Computed values

1. α-Al2O3 (R-3c), rhenium substitutional on aluminum, charge +2, spin 1, about C1 symmetry, nucleus: Al with 6 O at 1.84 to 1.96 Å, 3.33 Å from the atom with the most spin, the lower in axial coupling's size of 2 such: PBEsol on HSE06 geometries ²⁷Al quadrupolar coupling constant -1.53 MHz, spin density integrated over the atom's Voronoi cell 0.006 electrons
2. 2H-AlN, pair made of a titanium substitutional on aluminum and a zinc substitutional on aluminum, charge +1, spin 1/2, about Cs symmetry, nucleus: Al with 4 N at 1.87 to 1.91 Å, 1.91 Å from the atom with the most spin: PBEsol on HSE06 geometries ²⁷Al quadrupolar coupling constant 3.98 MHz, spin density integrated over the atom's Voronoi cell 0.002 electrons